DFT results

Task: estimate the optB88-vdW//r²SCAN+rVV10 result for the reaction Si-H* + PCl3 → Si-Cl* + PHCl2 on hydrogen-passivated Si$_{0.5}$Ge$_{0.5}$(100)-(2×1) surface with a single H on every dimer atom (1.22 nm² cell) (remark: not checked against measurements; one random arrangement of the alloy).
Answer: reaction energy (from the separated reactants to the adsorbed products) -0.94 eV, reaction energy (from the separated reactants to the separated products) -0.57 eV and desorption energy of the gaseous product 0.37 eV